DFT results

Ta7Mo5 (Cmmm) was studied in r²SCAN, where its formation energy per atom equals -0.12 eV per atom. SrNiTeO6 (P312) was studied in r²SCAN, where its formation energy per atom equals -1.65 eV per atom. TiVO3 (R-3) was studied in r²SCAN, where its formation energy per atom equals -2.99 eV per atom. Within r²SCAN, PbZrO4 (P2/c) is found to have a formation energy per atom of -2.32 eV per atom.